orthorhombic Sn2GeSiO8 (Cmmm, orthorhombic) (under biaxial strain of -1.5% in the (010) plane) was studied in GGA-PBE, where its calculated E_gap equals 1.67 eV.
orthorhombic CoWP (Pnma, orthorhombic) (under uniaxial strain of +3% in the [010] direction, other dimensions fixed) was studied in PW91, where its calculated E_gap equals 0.00 eV.